Computed values

r²SCAN on HSE06 geometries predicts that a defect pair of Al replacing Hf and Cu in an interstitial position in m-hafnia (charge +3, spin 1/2, about C1 symmetry, nucleus: Cu with 5 O at 1.80 to 2.36 Å, 1 Al at 2.53 Å and 1 Hf at 2.68 Å, part of the defect, 3.24 Å from the atom with the most spin) has a net spin within the atom's Voronoi cell of 0.001 electrons. DFT-HSE06 gives a defect pair of a substitutional Ge atom and a substitutional Te atom in c-silicon (charge +1, spin 1/2, about C3v symmetry, nucleus: Si with 3 Si at 2.33 to 2.34 Å and 1 Te at 2.64 Å, 4.39 Å from the atom with the most spin, mean of 3 alike) (remark: probably depends on the cell's size; sensitive to the k-mesh) a net spin within the atom's Voronoi cell of 0.082 electrons, a net s-electron spin within the atom's projector augmented-wave sphere of 0.002 electrons, a l = 1 component of the spin population in the atom's PAW sphere of 0.027 electrons and a d-orbital spin population in the atom's PAW sphere of 0.001 electrons. DD-PBE0 on HSE06 geometries predicts that Cr replacing Hf in HZO (Pc) (polar orthorhombic phase, Hf and Zr in alternate (001) planes, charge -2, spin 2, about C1 symmetry, nucleus: Zr with 7 O at 2.05 to 2.24 Å, 3.39 Å from the atom with the most spin) has a net spin within the atom's Voronoi cell of 0.003 electrons. r²SCAN on HSE06 geometries predicts that the Mg–vacancy pair in carbon (Fd$\bar{3}$m) (charge +1, spin 3/2, about C2h symmetry, nucleus: C with 4 C at 1.53 to 1.54 Å, 2.41 Å from the atom with the most spin, mean of 4 alike) (remark: a state with opposed spins is lower; the ground state is unsure) has a net spin within the atom's Voronoi cell of 0.038 electrons.